HSE06 at r²SCAN's lattice run on monoclinic ZrO2 (P2_1/c), point defect Li_Zr, C1-symmetric defect with net charge -3 finished: bond length Li-O (the shortest at the defect) = 1.929 Å